Simulation summary

Crystal & Case & Method & Remark & Result \\
\hline
isolated neutral Rh–Ag atom pair & head-on impact, CM-frame energies, lowest electronic state obtained & scalar-relativistic Hartree-Fock & not checked against measurements & r$_{min}$(E = 1 eV) 2.209 Å; r$_{min}$(E = 3 eV) 2.024 Å; r$_{min}$(E = 10 eV) 1.763 Å; r$_{min}$(E = 30 eV) 1.485 Å; r$_{min}$(E = 100 eV) 1.183 Å; r$_{min}$(E = 300 eV) 0.931 Å \\
gas-phase reaction TiCl4(PMe3) → TiCl4 + PMe3 & - & ωB97M-V//PBE0-D3(BJ) & not checked against measurements & bond-breaking enthalpy at 298 K 78.1 kJ/mol; reaction Gibbs energy, Δ$_r$G, at T = 298 K and p = 1 bar 30 kJ/mol; reaction Gibbs energy, Δ$_r$G, at T = 500 K and p = 1 bar -4 kJ/mol; reaction Gibbs energy, Δ$_r$G, at T = 700 K and p = 1 bar -38 kJ/mol \\